CuTiZr (#74) by revTPSS (remark: doubtful: it includes the strain energy of another functional's geometry) => E_f -0.02 eV atom⁻¹